First-principles data

formula & space group & case & functional & result \\
\hline
Hf$_{6}$Fe$_{5}$Rh & C2/m & - & r2SCAN & density of states within about 0.4 eV of the Fermi level 0.483 states/eV per atom; spin polarisation near the Fermi level 42.91 %; largest spin moment on one atom 0.888 μB \\
Sc3Ru2Ni & P4/mmm & neutral Sc-on-Ru antisite, 24-atom cell, from the pure elements & r2SCAN+SOC & defect formation energy 1.90 eV \\